We ran GGA-PBEsol on K$_{2}$TeI$_{4}$ in I4/mmm and found that its bulk elastic modulus is 9 GPa.